Computed values

amorphous InGaZnO4 with 6.9 OH per nm², Zn atom (bonded to 2 O of the surface) of the adsorbed product of the step O-H* + O-ZnEt* → (O)2Zn* + C2H6 (earlier: ZnEt2 binds at O-H and loses Et as C2H6), coverage 0.86 per nm²; r2SCAN ΔSCF on r2SCAN+rVV10 geometries (remark: its lab check passed, but had no case like this; one small patch, and a learned potential made the glass; the surface is metastable, as it has a lower form; the product may have lower forms); Zn 2p3/2 binding energy shift relative to the substrate peak: 1.82 eV; Zn 2p3/2 core-level shift excluding final-state screening, relative to the same line of the substrate: 1.75 eV; core-hole screening contribution to the Zn 2p3/2 BE shift relative to the substrate signal: 0.07 eV